In2AgAuAs4 (P-1)
functional: PET-MAD-S 1.6 (machine-learned potential)
remark: doubtful: it relaxed to a cell whose proportions differ from the given one's by over 8%
mixing energy relative to InAuAs2 and InAgAs2 in the C2/m structure: -4.265 meV atom⁻¹